V2Ru2CoPt3 in Fmmm by r2SCAN (remark: doubtful: the cell and its end members may not have kept one structure) -> energy of mixing from VRuPt2 and VRuCo2 in the P4/mmm structure 14.00 meV/atom
VRuCoPt in #47 by AM05 (remark: doubtful: it includes the strain energy of another functional's geometry) -> energy of mixing from VRuPt2 and VRuCo2 in the P4/mmm structure -34.85 meV/atom